Compound; Case; Functional; Remark; Ga 2p BE shift vs. mean Ga BE of the defect-free film [eV]
glassy Ga2O3; "Ga atom (neighbours O at 1.89, 1.94, 1.95 and 2.05 Å; H at 1.62 Å; nearest metal Ga at 2.73 Å; 1.62 Å from the defect) at interstitial H (charge -1; as H on metal; nearest metals Ga at 1.6 Å, Ga at 2.0 Å, Ga at 2.7 Å, Ga at 2.8 Å and Ga at 3.2 Å)"; LAK ΔSCF on r²SCAN geometries; "not checked against measurements; a learned potential made the glass; usually not the lowest form at this charge; without the cell's charged background, about 0.2 eV higher per unit of positive charge"; -0.16